{"formula": "HfTiNbN3", "sg": "Imm2", "case": "(010) surface, 8.7 Å film", "xc": "DFT (PBEsol)", "remark": "doubtful", "average DOS within approximately ±0.2 eV of the Fermi level [states/eV per atom]": 0.461}
{"formula": "Sn3Ti5", "sg": "P63/mcm", "case": "neutral tin vacancy (VSn), supercell size: 32 atoms", "xc": "DFT (PBEsol)", "average outward displacement of the defect's nearest neighbors [Å]": -0.059, "maximum host-atom displacement [Å]": 0.446}